Simulation summary

## polar o-phase (Pca21) HfO₂ (001) film with 12 layers of metal ions and vacuum on both sides, spontaneous polarization along c, positive termination takes up 1 OH⁻ and negative termination 1 H⁺, both per 26 Å²
one-shot HSE06 on r²SCAN+rVV10 orbitals and geometries results
remark: not checked against measurements; sensitive to the arrangement of H; the k-mesh can miss a band edge
χ (bulk CBM, P⁺ surface): 1.63 eV
electron affinity of the P− face measured from the bulk E_C: 0.98 eV

## isolated slab with 5 metal-atom layers built from bulk P21/c ZrO₂ in the (111) orientation, H₂O uptake: 2 per 49 Å² per face
r²SCAN+rVV10 results
remark: not checked against measurements; sensitive to the arrangement of H; the k-mesh can miss a band edge
depth of the bulk conduction band minimum below the mean vacuum level of the two faces: 2.71 eV

## isolated slab with 5 metal-atom layers built from bulk P21/c Hf₀.₅Zr₀.₅O₂ in the (111) orientation, alternating Hf/Zr layers, 1 substitution(s) of 2 Cl for one O per 49 Å² cell on each side
one-shot HSE06 on r²SCAN+rVV10 orbitals and geometries results
remark: not checked against measurements; the k-mesh can miss a band edge
depth of the bulk conduction band minimum below the mean vacuum level of the two faces: 3.60 eV

## free-standing (01-11) film of 6 cation layers cut from hexagonal (P-3m1) La2O3, indexed on a 3.9 × 3.9 × 6.1 Å cell, 2×1 cell, with 3 × (O replaced by NH) on each face per 55 Å² cell
one-shot HSE06 on r²SCAN+rVV10 orbitals and geometries results
remark: not checked against measurements; sensitive to the arrangement of H; the k-mesh can miss a band edge
depth of the bulk conduction band minimum below the mean vacuum level of the two faces: 0.41 eV